Simulation summary

reaction Mo(cyclo[C(CH2)CHCHCHCHCH])(PhMe)* → Mo(PhMe)* + cyclo[C(CH2)CHCHCHCHCH]* on Mo(110) precovered with 9.1 O per nm², slab cell with a surface area of 1.75 nm² by RPBE//rev-vdW-DF2 (remark: the saddle has no imaginary mode on a rigid slab; the saddle is mainly another motion than the bond's breaking) => activation barrier relative to the adsorbed reactant 0.24 eV, reverse activation barrier from the separately adsorbed products 1.24 eV
elementary step Ru(acac)2(CO)2(ads) → Ru(CH3C(O)CHC(CH2)O)(acac)(CO)2(ads) + H(ads) on CH3-precovered Ru(0001) (5.0 CH3/nm²), 1.59 nm² cell, acac: acetylacetonate by r2SCAN+rVV10//rev-vdW-DF2 (remark: the same calculation in rev-vdW-DF2 missed its lab check on clean surfaces' barriers) => activation barrier relative to the adsorbed reactant 0.03 eV, transition-state destabilisation relative to the clean surface, both energies referenced to the gas (positive = less stable) 1.63 eV
the reaction SiH3Cl* → SiH3* + Cl* on Si-terminated NbSi2(10-12) precovered with 3.9 N(CH3)2 per nm², 1.53 nm² cell by r2SCAN+rVV10//rev-vdW-DF2 (remark: the same calculation in rev-vdW-DF2 missed its lab check on clean surfaces' barriers; an adsorbed state may be short-lived; the layer rearranges into a higher form than its reference, and a lower one may exist; only an estimate, as no saddle converged) => activation barrier relative to the adsorbed reactant 0.17 eV
the reaction Rh(acac)(cod)* → Rh(cod)* + acac* on Rh(111) precovered with 5.1 O per nm², 1.57 nm² cell, acac: acetylacetonate, cod: 1,5-cyclooctadiene by optB88-vdW//rev-vdW-DF2 (remark: the same calculation in rev-vdW-DF2 missed its lab check on clean surfaces' barriers; DFT didn't follow the whole path) => activation barrier relative to the adsorbed reactant 0.30 eV, energy of the activated complex relative to the reactant in the gas phase -1.70 eV
the reaction Ir(MeCp)(chd)* → Ir(chd)* + (MeCp)* on Ir(100), chd: 1,3-cyclohexadiene by r2SCAN+rVV10//rev-vdW-DF2 (remark: the same calculation in rev-vdW-DF2 missed its lab check; an adsorbate's ring lies on the surface, and has nearly left its metal) => activation barrier relative to the adsorbed reactant 0.65 eV
the reaction Al(N(CH3)2)2(dmap)* → Al(N(CH3)2)2* + dmap* on Al/Cu-terminated η2-CuAl(001) (axes b < c < a), dmap: 1-dimethylamino-2-propoxide by rev-vdW-DF2 (remark: this method missed its lab check; the barrier may be too low, as DFT didn't follow the whole path) => activation barrier relative to the adsorbed reactant 1.00 eV, energy of the activated complex relative to the reactant in the gas phase -2.33 eV
the reaction Mo(NH3)(CO)6* → Mo(NH3)(CO)5* + CO* on Mo/N-terminated β-Mo2N(001) by optB88-vdW//rev-vdW-DF2 (remark: the same calculation in rev-vdW-DF2 missed its lab check; the path may rise further; only an estimate, as no saddle converged) => activation barrier relative to the adsorbed reactant 0.01 eV
the reaction Cu(dmap)2* → Cu(dmap)* + dmap* on Al-terminated θ-CuAl2(001) precovered with 10.9 O per nm², 1.83 nm² cell, dmap: 1-dimethylamino-2-propoxide by optB88-vdW//rev-vdW-DF2 (remark: the same calculation in rev-vdW-DF2 missed its lab check on clean surfaces' barriers; the surface itself rearranges; the layer rearranges into a higher form than its reference, and a lower one may exist; an adsorbed state may be short-lived; it may split as it lands; the layer has a lower arrangement that the search missed) => activation barrier relative to the adsorbed reactant 0.38 eV